SevenNet-0 (machine-learned potential) gives Cd5BeS4Se2 (space group Pmm2) a lowest optical-branch frequency at the BZ center (negative for an imaginary mode) of 31.83 cm⁻¹.
r2SCAN meta-GGA gives trigonal In₃GaAl₂N₆ (space group P3m1) (under biaxial strain of +1.2% in the (0001) plane) a V/N of 13.3 Å3/atom.
r2SCAN meta-GGA gives rhombohedral ordered AlP₀.₂As₀.₆Sb₀.₂ (space group R3m) a harmonic mean of the directional hole effective masses of 0.294 m₀.
vdW-DF2 predicts that rhombohedral rhodium(IV) oxide (space group R3̄m) has a V/N of 12.7 Å3/atom.
SOGGA gives monoclinic CaZrHf₂O₇ (space group C2) a me* of 0.50 m₀.
HISS predicts that tetragonal MgPt₂Al (space group P4/mmm) has a B0 of 163 GPa.
G0W0+BSE predicts that monoclinic SrSnP₂O₈ (space group C2/m) has an Eb (lowest direct exciton) of 1.216 eV and a n at 589 nm including e–h interaction of 1.656.
HSE12s gives orthorhombic MoIr₅ (space group Cmmm) (at p = 12 GPa) a V/N of 13.6 Å3/atom.
HSE06 hybrid DFT gives rhombohedral VAlO₂ (space group R3̄m) (remark: doubtful: the cells may be in different spin or electronic states, so their differences needn't come from the stated change) an electronic density of states near the Fermi level (within about 0.2 eV) of 0.378 states/eV per atom and a Fermi-surface average of vF of 3.846 10⁵ m/s.
r2SCAN meta-GGA predicts that orthorhombic SrZn₂O₃ (space group Immm) has a lowest optical-branch frequency at the BZ center (negative for an imaginary mode) of 95.62 cm⁻¹, a direction-averaged optical dielectric constant of 4.145 and a static refractive index n(0) averaged over directions of 2.036.
r2SCAN meta-GGA predicts that wurtzite boron monoarsenide (space group P6₃mc) (under biaxial strain of +1% in the (101̄0) plane) has a lowest optical-branch frequency at the BZ center (negative for an imaginary mode) of 139.3 cm⁻¹, a κl,avg (300 K) of 1005 W/mK, a κL (⊥ c, 300 K) of 1095 W/mK, a c-axis lattice thermal conductivity at 300 K of 826.5 W/mK and a Tr(κL)/3 at 300 K with zero isotopic mass variance of 1156 W/mK. Experiment gives BAs (zincblende, F-43m) a thermal conductivity of 1000 W/(m K) (single crystal, grown by chemical vapor transport). Experiment gives unstrained BAs (zincblende, F-43m) a thermal conductivity of 11.4 W/(cm K).
MACE-MPA-0 (machine-learned potential) predicts that rhombohedral ordered Sc₀.₂In₀.₄Ga₀.₄N (space group R3m) has a V/N of 14.1 Å3/atom.
r2SCAN meta-GGA gives Cd2Hg3STe4 (space group Cm) (-2.4% uniaxial strain along [010]) a maximum distance from Cd to its first-shell neighbors of 2.858 Å and a mean ε_trans of 0.814 %.
r2SCAN meta-GGA gives Cr3N (space group P6322) (-4.5% biaxial strain in the (0001) plane, other dimensions held) an avg. NN distance rNN of 1.854 Å, a d_min(Cr–first shell) of 1.854 Å and a maximum distance from Cr to its first-shell neighbors of 1.854 Å.
vdW-DF-cx gives tetragonal Nb₂PdNiZn₂In₂ (space group P4̄m2) an E_form of 0.01 eV atom⁻¹.
r2SCAN meta-GGA predicts that tetragonal TaVIr₂ (space group I4̄m2) has an electronic density of states near the Fermi level (within about 0.2 eV) of 0.746 states/eV per atom and a Fermi-surface average of vF of 3.594 10⁵ m/s.
PET-OMAD-S (machine-learned potential) predicts that In2Al2AsSb3 (space group Pmm2) has a Hill-averaged shear modulus GH of 23.74 GPa, an E_VRH of 61.24 GPa, a Poisson's ratio νH in the Hill approximation of 0.290, a Vickers hardness (empirical model) of 3.585 GPa, a longitudinal sound velocity vl (polycrystalline) of 4.004 km s⁻¹ and a transverse wave speed cT in a polycrystalline solid of 2.179 km s⁻¹.
r2SCAN meta-GGA gives EuC2 (space group I4/mmm) (+1% biaxial strain in the (001) plane) a maximum spin magnetic moment on a single atom of 6.644 Bohr magnetons, a ΔE vs. the undeformed cell of 1.449 meV/atom and a mean in-plane normal stress in the tension-positive convention of 1.385 GPa.
r2SCAN meta-GGA gives LuAgSSe (space group R-3m) a V/N of 22.5 Å3/atom.
GGA-PBEsol gives tetragonal Na₂TlPS₄ (space group I4̄2m) (remark: without LO-TO splitting) an ω_max(Γ) of 525 cm⁻¹.
mBEEF predicts that hexagonal pentacopper silicide (space group P6̄2m) (uniaxial [112̄0] strain of -1%) has a V/N of 11.4 Å3/atom.
MACE-MPA-0 (machine-learned potential) gives tetragonal Ta₂W₂Ag (space group I4/mmm) (remark: doubtful: it relaxed to a cell whose proportions differ from the given one's by over 8%) an E_form of 0.20 eV atom⁻¹.
DFT-LDA predicts that AlB2-type scandium diboride (space group P6/mmm) (remark: without LO-TO splitting) has an ω_max(Γ) of 789 cm⁻¹.
GGA-PBEsol gives Ca2Cu4SeS3 (space group Cm) (remark: without LO-TO splitting) an ω_max(Γ) of 304 cm⁻¹.